When Cu4MgSc (space group F-43m) (+2% uniaxial strain along [111]) is calculated with DFT-PBEsol, the lowest optical phonon at the zone centre (negative if imaginary) is 114.4 cm⁻¹.